Computed values

Task: estimate the DFT (PBE) result for cubic CsO4Cl [F-43m].
Answer: formation energy per atom -0.66 eV/atom
Experimentally, CsO4Cl (Pnma) has a formation enthalpy of -443.1 kJ/mol (298 K).

Task: estimate the DFT (r2SCAN) result for ordered Na0.5Li0.5Ga4 [C2/m].
Answer: a-axis lattice constant 11.88 Å, lattice constant b 4.164 Å and cell parameter along the c axis 8.220 Å

Task: estimate the PBE0+D3(BJ) result for P at the Se position (P_Se) in InGa3SeS3 [P3m1] (1 in every 4 substituted).
Answer: theoretical E_LUMO − E_HOMO 0.000 eV

Task: estimate the DFT (PBE) result for a (11-20)-oriented surface of Lu2Pt2BiSb [R3m] (t_film = 4.6 Å) (remark: doubtful).
Answer: E_vac − EF 3.25 eV